Task: estimate the r²SCAN+rVV10 result for monoclinic SrSiN2 (space group P21/c, no. 14).
Answer: G-modulus 39 GPa and E-modulus 104 GPa

Q: What does r2SCAN meta-GGA give for rhombohedral CoFe6Ge (space group R3m, no. 160)?
A: The G-modulus is 75 GPa and the E-modulus is 196 GPa.

Q: What does r2SCAN meta-GGA give for tetragonal Pt8Ti (space group I4/mmm, no. 139)?
A: The G-modulus is 91 GPa and the E-modulus is 245 GPa.

Q: What does r2SCAN meta-GGA give for orthorhombic Co5Fe3 (space group Cmmm, no. 65)?
A: The G-modulus is 108 GPa and the E-modulus is 275 GPa.

Task: estimate the r²SCAN+U result for MnB2O4 (space group P21/c).
Answer: G-modulus 102 GPa and E-modulus 257 GPa

Q: What does r2SCAN meta-GGA give for Sc3CO2 (space group Immm)?
A: The G-modulus is 137 GPa and the E-modulus is 329 GPa.

Task: estimate the r2SCAN meta-GGA result for tetragonal ZrHfSb (space group I4/mmm, no. 139).
Answer: G-modulus 37 GPa and E-modulus 102 GPa

Q: What does r2SCAN meta-GGA give for rhombohedral ThLuSe2 (space group R-3m, no. 166)?
A: The G-modulus is 48 GPa and the E-modulus is 122 GPa.